formula  case  theory  remark  core-level In 3d5/2 binding-energy shift (relative to the substrate's own line) [eV]
clean surface of InGaZnO4 in the amorphous phase  surface In atom (bonded to 4 O, and to Cl of the adsorbate; 1.2 Å below the adsorbate-free surface's top heavy atom) beside intact adsorbed MoO2Cl2, coverage 0.86 × 10¹⁴ cm⁻²  PBEsol ΔSCF on r²SCAN+rVV10 geometries  its lab check passed, but had no case like this; one small patch, and a learned potential made the glass; partly dissociated, with a bond stretched by over 18%; at best metastable, as a reacted form is lower  0.43